With HSE06, we obtain for an atom of arsenic moving along Si(III)-O-Si(IV) bridge 6 (bridging angle 131°) at the model A interface between (110)-oriented silicon and SiO2 an energy change in the hop of 0.280 eV and a migration barrier of 0.76 eV. With HSE06 (VASP, on relaxed structures, arrangements: 3), we obtain for the Si hop along Si³⁺–Ge–O (Ge on a second Si³⁺ site) in a-SiO2 with an O vacancy (entry 6, d(Si–Si) = 2.32 Å, ∠Si–O–Si = 155°) at a strain of -2.2% an energy change in the hop of -0.830 eV. Calculations on the Si²⁺–O–Si³⁺ migration path of S across bridge 12 (Si–O–Si = 135°) at the model A Si(111)–SiO2 interface with HSE06 (VASP, on relaxed structures, arrangements: 3) yield an energy change in the hop of 0.240 eV. Calculations on Si diffusion via Si⁰-Si⁺-O at the SiO2/Si(110) interface (model A, entry 9, d(Si-Si) = 2.43 Å, ∠Si-O-Si = 135°) with r2SCAN (VASP, on a learned potential's structure) yield an energy change in the hop of -0.680 eV. Calculations on B hopping along Si²⁺-O-Si⁴⁺ at a Si(001)/SiO2 interface, model A (across 19: Si-O-Si 144°) at -1.2% strain with HSE06 yield an energy change in the hop of 0.400 eV. With PET-MAD (a learned potential), we obtain for C hopping along O-Si⁴⁺-O in amorphous SiO2, model A (around 79: Si-O-Si 137° and 138°) an energy change in the hop of 0.120 eV and a migration barrier of 2.38 eV.